Calculated properties

We ran r2SCAN+rVV10 on K<sub>4</sub>Li<sub>3</sub>Be<sub>3</sub>(BF<sub>4</sub>)F<sub>12</sub> (Cc) and found that its ΔE<sub>f</sub> is -3.3 eV atom⁻¹.

We ran r2SCAN on YCuOSe (P4/nmm) and found that its electron effective mass is 0.32 m0.

When Ta2SiNS4 (P-3m1) is calculated with r2SCAN+rVV10, for the best-conducting or the mean polarisation, the threshold energy for interband transitions to give ε″ = 1 (most conductive or averaged polarisation) is 0.35 eV.

When Ca<sub>5</sub>Ga<sub>3</sub> (I4/mcm) is calculated with r2SCAN, the width of the spectral range with hyperbolic behavior is 0.00 eV, the C* is 5, the lightness in CIE L*a*b* colour space is 82, the red–green coordinate a* is -5, the b* color value (+ yellow, − blue) is -3 and the smallest principal plasma frequency ħω_p is 2.27 eV.